Q: What does r2SCAN meta-GGA give for LiPdGa2 (Fm-3m)?
A: The E_f is -0.5 eV per atom.